## Ag16In7Ga8MoTe16Se16 (P2)
r²SCAN+rVV10 results
heat of formation: -0.36 eV atom⁻¹

## MgHfAs2(01-12) slab (P3m1)
r²SCAN results
specific surface energy: 0.72 J m-2